Simulation summary

Y4CSeS (Imma) by r²SCAN → mean interatomic distance between selenium and its 6 nearest neighbouring atoms 2.766 Å
molybdenum dioxide (MoO2) (Fm-3m), F_{O}, 1 out of 32 by vdW-DF2 → total spin moment m_s of the cell 31 μB, largest atomic spin magnetic moment 1.639 μB